Task: estimate the PET-OMAD-S (machine-learned potential) result for SrN2 (strontium pernitride) (space group I4/mmm).
Answer: shear modulus (Hill average) 28.15 GPa, Young's modulus (Hill average) 75.39 GPa, elastic constant C11 91.28 GPa, elastic constant C12 79.89 GPa, elastic constant C13 20.92 GPa and elastic constant C33 313.4 GPa

Task: estimate the PET-MAD-S 1.6 (machine-learned potential) result for Al3 Ge2 La3 Rh1 (space group P-62m).
Answer: shear modulus (Hill average) 40.00 GPa, Young's modulus (Hill average) 100.3 GPa, elastic constant C11 93.59 GPa, elastic constant C12 40.27 GPa, elastic constant C13 53.71 GPa and elastic constant C33 148.4 GPa

Task: estimate the DFT-PBEsol result for Ca2 Cd1 Se3 (space group Immm).
Answer: shear modulus (Hill average) 12.06 GPa, Young's modulus (Hill average) 33.33 GPa, Poisson's ratio (Hill average) 0.381, longitudinal speed of sound in a polycrystal 3.702 km/s and transverse speed of sound in a polycrystal 1.621 km/s

Task: estimate the SevenNet-0 (machine-learned potential) result for Hf1 Ni6 Ti1 (space group Cmmm).
Answer: shear modulus (Hill average) 52.99 GPa, Young's modulus (Hill average) 145.5 GPa, Poisson's ratio (Hill average) 0.373, longitudinal speed of sound in a polycrystal 5.191 km/s, transverse speed of sound in a polycrystal 2.335 km/s and elastic Debye temperature 339.2 K

Task: estimate the PET-OMAD-S (machine-learned potential) result for Al1 Cu1 Pt2 (space group Pmmm).
Answer: shear modulus (Hill average) 77.68 GPa, Young's modulus (Hill average) 206.6 GPa, Poisson's ratio (Hill average) 0.330, longitudinal speed of sound in a polycrystal 4.565 km/s, transverse speed of sound in a polycrystal 2.302 km/s and elastic Debye temperature 321.8 K

Task: estimate the PET-OMat-S (machine-learned potential) result for Nb1 Ni1 (space group P4/mmm).
Answer: shear modulus (Hill average) 52.33 GPa, Young's modulus (Hill average) 143.0 GPa, elastic constant C11 310.9 GPa, elastic constant C12 103.9 GPa, elastic constant C13 124.3 GPa and elastic constant C33 277.4 GPa
As measured, Nb1 Ni1 (amorphous) has a Young's modulus of 132 GPa (298 K).

Task: estimate the MACE-MPA-0 (machine-learned potential) result for Mo1 Ru1 Ti1 V1 (space group F-43m).
Answer: shear modulus (Hill average) 91.69 GPa, Young's modulus (Hill average) 243.4 GPa, elastic constant C11 435.1 GPa, elastic constant C12 134.4 GPa, elastic constant C44 65.10 GPa and Poisson's ratio (Hill average) 0.327

Task: estimate the PET-MAD-S 1.6 (machine-learned potential) result for Al3 C3 La1 (space group P6_3/mmc).
Answer: shear modulus (Hill average) 114.4 GPa, Young's modulus (Hill average) 269.4 GPa, elastic constant C11 286.1 GPa, elastic constant C12 63.57 GPa, elastic constant C13 63.82 GPa and elastic constant C33 299.5 GPa

Q: What does PET-MAD-S 1.6 (machine-learned potential) give for Br4 Cs1 In1 Tl2 (space group P2/m)?
A: The shear modulus (Hill average) is 5.97 GPa, the Young's modulus (Hill average) is 16.01 GPa, the Poisson's ratio (Hill average) is 0.342, the longitudinal speed of sound in a polycrystal is 2.203 km/s, the transverse speed of sound in a polycrystal is 1.081 km/s and the elastic Debye temperature is 105.9 K.

Q: What does PET-MAD-S 1.6 (machine-learned potential) give for LuMoO4F (space group P-1)?
A: The shear modulus (Hill average) is 21.18 GPa, the Young's modulus (Hill average) is 55.79 GPa, the Poisson's ratio (Hill average) is 0.317, the longitudinal speed of sound in a polycrystal is 3.856 km/s, the transverse speed of sound in a polycrystal is 1.995 km/s and the elastic Debye temperature is 265.1 K.

Q: What does PET-OMat-S (machine-learned potential) give for RhPdCu6 (space group P4/mmm)?
A: The shear modulus (Hill average) is 50.42 GPa, the Young's modulus (Hill average) is 136.7 GPa, the elastic constant C11 is 187.3 GPa, the elastic constant C12 is 145.1 GPa, the elastic constant C13 is 141.4 GPa and the elastic constant C33 is 191.5 GPa.

Task: estimate the MACE-MPA-0 (machine-learned potential) result for NbAg2Au (space group I4/mmm) (remark: doubtful: it relaxed to a cell whose proportions differ from the given one's by over 8%).
Answer: shear modulus (Hill average) 37.66 GPa, Young's modulus (Hill average) 102.9 GPa, elastic constant C11 164.4 GPa, elastic constant C12 123.8 GPa, elastic constant C13 113.3 GPa and elastic constant C33 136.5 GPa